Simulation summary

r²SCAN predicts that hexagonal Nb₄TaC₅ (P6̄m2, no. 187) (constrained to the TaNb₄N₅ lattice) has a computed bandgap energy of 0.00 eV.
HSE06@PBE predicts that trigonal Mo₂SeTe₃ (P3m1, no. 156) ((0001) plane strained biaxially by +1.5%, remaining dimensions unchanged) has a computed bandgap energy of 0.85 eV.
PBEsol predicts that orthorhombic TiZr₃S₈ (Pmm2, no. 25) has a computed bandgap energy of 0.79 eV.
PBE predicts that rhombohedral HfZr₄O₁₀ (R3̄m, no. 166) has a computed bandgap energy of 3.43 eV.
HSE06 predicts that hexagonal B₄N₃P (P6̄m2, no. 187) has a computed bandgap energy of 0.38 eV.
HSE06 predicts that orthorhombic Mo₂SSe₃ (Imm2, no. 44) (+2% biaxial strain parallel to (010)) has a computed bandgap energy of 0.84 eV.
GW (G0W0@PBE) gives tetragonal ZrO₂ (-3% biaxial strain parallel to (110)) a computed bandgap energy of 5.29 eV. In experiments on unstrained ZrO2 (tetragonal, P42/nmc), the band gap is 5.8 eV.
PBEsol predicts that a sheet of VHf₃Se₈ (+1.6% in-plane biaxial strain) (remark: doubtful) has a computed bandgap energy of 0.00 eV.
PBE predicts that monoclinic Y₄S₅O (Cm, no. 8) (constrained to the La₄S₅O lattice) has a computed bandgap energy of 2.17 eV.
PBE gives tetragonal IrMoO₆ (P4/mmm, no. 123) (pressurized to 20 GPa) a computed bandgap energy of 0.00 eV.
PBE+D3(BJ) predicts that AlB5N6 (R32) (+1% biaxial strain in the (0001) plane) has a computed bandgap energy of 3.72 eV.
HSE03 predicts that hexagonal Al₂B₂As₃P (P6̄m2, no. 187) has a computed bandgap energy of 0.00 eV.
AM05 gives tetragonal Hf₂PbSrO₆ (I4̄2m, no. 121) a computed bandgap energy of 3.47 eV.
LAK predicts that a sheet of TiHfAs₂Br₂ (+1% in-plane biaxial strain) has a computed bandgap energy of 1.72 eV.
PBE+SOC predicts that tetragonal Cu₂TiHfGe₂ (I4mm, no. 107) has a computed bandgap energy of 0.00 eV.
HSE06 gives trigonal CdY₂Se₄ (P3m1, no. 156) (pressurized to 1.5 GPa) a computed bandgap energy of 0.90 eV.
PBE+D3 predicts that tetragonal Cu₄RbS₃ (P4/mmm, no. 123) ([110]–[001] shear strain: +3.6%) has a computed bandgap energy of 0.00 eV.
optB88-vdW gives tetragonal AgLiBaGeSe₄ (I4̄, no. 82) (+3% strain along the [001] axis, no transverse cell relaxation) a computed bandgap energy of 0.78 eV.
GW (G0W0@LDA) predicts that wurtzite AlSb (P63mc) (+1.5% biaxial strain in the (0001) plane, other dimensions held) has a computed bandgap energy of 1.15 eV. In experiments on unstrained AlSb (F-43m), the band gap is 1.62 eV (300 K).
PBE0 gives trigonal Cd₄SSe₂Te (P3m1, no. 156) a computed bandgap energy of 1.61 eV.
HSE06@PBE predicts that tetragonal GeSiS₄ (I4̄, no. 82) (+1% biaxial strain parallel to (001)) has a computed bandgap energy of 3.45 eV.
PBE gives a sheet of GeBiSbTe₄ a computed bandgap energy of 0.41 eV.
HSE06@PBE predicts that trigonal In₂Ge₂O₅ (P3̄m1, no. 164) (constrained to the Lu₂Ge₂O₅ lattice) has a computed bandgap energy of 1.07 eV.
AM05 predicts that orthorhombic ZrHf₂GeO₈ (Pmm2, no. 25) has a computed bandgap energy of 1.15 eV.